Simulation summary

At the PBE0-D3(BJ)//ωB97X-D3(BJ) level, the silyl-transfer reaction SiH<sub>2</sub>I<sub>2</sub> + Si<sub>2</sub>H<sub>6</sub> → SiH<sub>3</sub>SiH<sub>2</sub>I + SiH<sub>3</sub>I in the gas phase (remark: not checked against measurements) shows an activation enthalpy ΔH‡ at 298 K for the singlet pathway from isolated reactants of 190.3 kJ/mol.
At the rev-vdW-DF2//PBE0-D3(BJ) level, the gas-phase reaction Cu(dmap)2 → Cu(CH3N(CH2)CH2CH(CH3)O) + Hdmap (Hdmap: 1-dimethylamino-2-propanol, dmap: 1-dimethylamino-2-propoxide) (remark: the same calculation in ωB97M-V missed its lab check on main-group barriers; the saddle lies below the separated products) shows a single-step activation enthalpy at 298 K of 162.7 kJ/mol.
According to r2SCAN-D4//PBE0-D3(BJ), the gas-phase reaction PEt3 → PHEt2 + C2H4 (remark: not checked against measurements) has a single-step enthalpy barrier at 298 K of 276.2 kJ/mol.
At the r2SCAN+rVV10//PBE0-D3(BJ) level, the gas-phase reaction SiI3N(CH3)2 → CH3NCH2 + SiHI3 (remark: the same calculation in ωB97M-V missed its lab check on main-group barriers) shows a single-step activation enthalpy at 298 K of 276.0 kJ/mol.
According to r2SCAN-D4//ωB97X-D3(BJ), AlH(CH<sub>3</sub>)<sub>2</sub> + CH<sub>3</sub> → AlH(CH<sub>2</sub>)(CH<sub>3</sub>) + CH<sub>4</sub> (abstraction, gas phase) (remark: the same calculation in ωB97M-V missed its lab check on activation energies) has an enthalpy of the doublet transition state relative to the separated reactants at 298 K of 30.1 kJ/mol.
According to PBE0-D3(BJ), the gas-phase reaction Al(CH2CHCH2)(N(CH3)2)2 → Al(N(CH3)2) + CH3N(CH3)CH2CHCH2 (remark: the same calculation in ωB97M-V missed its lab check on main-group barriers; the saddle lies below the separated products) has a single-step activation enthalpy at 298 K of 161.7 kJ/mol and a S(TS) − S(reactants) at 298 K and 1 bar, single step of -35 J/(mol K).
At the ωB97M-V//PBE0-D3(BJ) level, the gas-phase reaction Mg(OiPr)2 + NH3 → Mg(NH2)(OiPr) + iPrOH (remark: not checked against measurements; the saddle lies below the separated products; the reactants first form a complex; the barrier from the reactants' complex may be much higher) shows an enthalpy of activation at 298 K (one step, relative to separated reactants) of -36.4 kJ/mol, a Gibbs free energy of activation at 298 K and 1 bar (one step, relative to separated reactants) of 10 kJ/mol, a Gibbs free energy of activation at 500 K and 1 bar (one step, relative to separated reactants) of 42 kJ/mol and a Gibbs free energy of activation at 700 K and 1 bar (one step, relative to separated reactants) of 73 kJ/mol.
According to PW6B95-D3(BJ)//ωB97X-D3(BJ), the gas-phase protolysis Rh(C2H4)2(acac) + HCl → Rh(C2H4)2Cl + Hacac (Hacac: acetylacetone (enol), acac: acetylacetonate) (remark: the same calculation in ωB97M-V missed its lab check on activation energies; the saddle lies below the separated products) has an activation enthalpy ΔH‡ at 298 K for the singlet pathway from isolated reactants of 24.2 kJ/mol.
At the ωB97M(2)//PBE0-D3(BJ) level, the gas-phase reaction GeH3(NHMe) → GeH4 + HN=CH2 (remark: not checked against measurements) shows a single-step enthalpy barrier at 298 K of 351.4 kJ/mol.
At the r2SCAN-D4//ωB97X-D3(BJ) (ωB97X-V for some structures) level, the gas-phase reaction MoO2Br2 + SiH(NH2)3 → MoH(O)(OSi(NH2)3)Br2 (second reactant: a molecular model of a hydride on nitride; surface modeled: silicon nitride) (remark: not checked against measurements; another of the model's groups binds in the highest saddle, which may lie too low) shows an activation enthalpy ΔH‡ at 298 K for the singlet pathway from isolated reactants of 11.2 kJ/mol.
According to ωB97M-V//PBE0-D3(BJ), the gas-phase reaction Zn(NMe2)2 + H2O → Zn(NMe2)(OH) + HNMe2 (remark: not checked against measurements; the reactants first form a complex; the barrier from the reactants' complex may be much higher) has an enthalpy of activation at 298 K (one step, relative to separated reactants) of -25.3 kJ/mol, a Gibbs free energy of activation at 298 K and 1 bar (one step, relative to separated reactants) of 18 kJ/mol, a Gibbs free energy of activation at 500 K and 1 bar (one step, relative to separated reactants) of 47 kJ/mol and a Gibbs free energy of activation at 700 K and 1 bar (one step, relative to separated reactants) of 75 kJ/mol.
According to PBE0-D3(BJ), the gas-phase reaction MoMe6 + H2O → MoMe5(OH) + CH4 (remark: not checked against measurements; the barrier from the reactants' complex may be much higher) has an enthalpy of activation at 298 K (one step, relative to separated reactants) of 54.9 kJ/mol and a single-step activation entropy from isolated reactants at T = 298 K, p = 1 bar of -164 J/(mol K).
At the optB88-vdW//PBE0-D3(BJ) level, the gas-phase reaction SiH3N(C(CH3)(NCH(CH3)2))(CH(CH3)2) → HiPr-amd + SiH2 (HiPr-amd: N,N'-diisopropylacetamidine) (remark: the same calculation in ωB97M-V missed its lab check on main-group barriers; the saddle lies below the separated products) shows a single-step activation enthalpy at 298 K of 122.9 kJ/mol.
According to PBE0-D3(BJ)//ωB97X-D3(BJ), the gas-phase reaction SiCl(CH3)3 + HOSiH2OSiH2OH → Si(CH3)3(OSiH2OSiH2OH) + HCl (second reactant: a molecular model of a pair of neighbouring silanols; surface modeled: silica) (remark: not checked against measurements; a proton relay through the neighboring OH wasn't searched, and can be far lower) has an activation enthalpy ΔH‡ at 298 K for the singlet pathway from isolated reactants of 79.6 kJ/mol.
At the ωB97M-V//ωB97X-D3(BJ) level, the silyl-transfer reaction Ga(CH<sub>3</sub>)<sub>3</sub> + SiHCl<sub>3</sub> → Ga(SiCl<sub>3</sub>)(CH<sub>3</sub>)<sub>2</sub> + CH<sub>4</sub> in the gas phase (remark: not checked against measurements) shows an activation enthalpy ΔH‡ at 298 K for the singlet pathway from isolated reactants of 134.5 kJ/mol.
At the PBE0-D3(BJ) level, the gas-phase reaction Ta((CH3)3CN)(N(CH3)2)3 → Ta((CH3)3CN)(CH3NCH2)(N(CH3)2) + HN(CH3)2 (remark: the same calculation in ωB97M-V missed its lab check on main-group barriers; the saddle lies below the separated products) shows a single-step activation enthalpy at 298 K of 148.8 kJ/mol and a S(TS) − S(reactants) at 298 K and 1 bar, single step of -4 J/(mol K).